1. SrCuGe [P213], (001) surface, 12.9 Å film: DFT-r2SCAN workfunction 3.26 eV
2. B19 VPt, (001)-oriented surface, thickness t = 9.5 Å: BEEF-vdW workfunction 5.24 eV
3. cubic PdNiSb (palladium nickel antimonide) [F-43m, cubic], (110)-oriented surface, thickness t = 4.1 Å: DFT-r2SCAN workfunction 4.69 eV
4. alpha-Sr2VO4 [I4/mmm, tetragonal], (100)-oriented surface, thickness t = 3.8 Å: vdW-DF workfunction 1.45 eV
5. orthorhombic Fe5As (iron arsenide) [Cmmm, orthorhombic], (010)-oriented surface, thickness t = 11.8 Å: DFT-r2SCAN (remark: doubtful) workfunction 4.71 eV
6. orthorhombic Sc3CoAg2 intermetallic [Cmmm, orthorhombic], (010)-oriented surface, thickness t = 13.7 Å: DFT-r2SCAN workfunction 3.41 eV
7. PbGe2Br6, neutral V_{Br} center (next to 3 Ge) in a sheet, supercell size: 27 atoms: DFT-PBEsol workfunction 4.66 eV
8. Mn2Ga2Se5 (manganese gallium selenide), Si_{Ga} center in a sheet, x_Si = 12.5%: DFT (LDA) (remark: not the ground state; doubtful) workfunction 4.00 eV
9. trigonal PdPtSb2 (palladium platinum antimonide) [P-3m1, trigonal], (10-10)-oriented surface, thickness t = 10.7 Å: DFT-PBEsol workfunction 4.56 eV
10. tetragonal BaCo2N2 (barium cobalt nitride) [I4/mcm, tetragonal], (101)-oriented surface, thickness t = 7.5 Å: HISS+SOC workfunction 3.31 eV
11. Rh6CoPt2 intermetallic, thin (100)-oriented layer, about 11 Å thick, orientation given in the ordered crystal's axes, with copper in place of the outermost rhodium: HISS (remark: doubtful) workfunction 4.49 eV
12. tetragonal CrRh intermetallic [P4/mmm, tetragonal], (110)-oriented surface, thickness t = 11.1 Å: DFT-HSE06 workfunction 4.48 eV